Computed values

| formula | functional | energy from the start [eV] |
|---|---|---|
| HfO2: polar orthorhombic HfO2 with 1 Al added, and 1 Hf and 2 O removed, in charge state +1, structure 344163 | r2SCAN meta-GGA | -0.44 |
| MoS2: monolayer MoS2 with 2 O and 1 H added, and 1 Mo removed, structure 59eac7 | PBEsol | 0.27 |
| Al2O3: α-Al2O3 with 1 O and 1 H added, in charge state −1, structure 1cee2c | PBEsol | 1.19 |
| Si: the Si(001) surface with 2 B, 1 Si and 3 H added, structure 320d71 | PBEsol | -0.28 |
| SiC: 4H-SiC with 1 C, 2 N and 1 P added, and 3 Si removed, structure de6a53 | PBEsol | -1.45 |
| BN: monolayer hexagonal BN with 2 C and 2 O added, structure 01e4f2 | r2SCAN meta-GGA | -0.95 |
| In2O3: In2O3 with 4 F added and 1 O removed, in charge state −1, structure 9b08a3 | PBEsol | 0.23 |
| InP: InP with 2 C and 2 O added, and 1 In and 1 P removed, in charge state −2, structure 5bdcf9 | r2SCAN meta-GGA | -3.46 |
| SiO2: α-quartz with 2 C and 1 N added, and 2 O removed, in charge state +1, structure 0e5d00 | r2SCAN meta-GGA | -1.15 |
| AlN: AlN with 1 Ge added, and 1 Al and 2 N removed, in charge state −1, structure 2dc82c | PBEsol | -1.69 |
| ZrO2: monoclinic ZrO2 with 3 C and 1 H added, and 2 O removed, in charge state +1, structure 6ccb96 | PBEsol | 2.20 |
| C: diamond with 1 N, 2 Si and 1 H added, and 4 C removed, in charge state −1, structure 010ef3 | r2SCAN meta-GGA | -0.38 |
| GaN: GaN with 1 F, 1 N and 1 Si added, and 1 Ga removed, structure f3fe74 | PBEsol | -1.23 |
| Ge: the Ge(001) surface with 3 P and 3 H added, structure c9de33 | r2SCAN meta-GGA | -0.20 |
| Ru: the Ru(0001) surface with 3 N and 3 H added, and 1 Ru removed, structure bd7e02 | r2SCAN meta-GGA | -0.23 |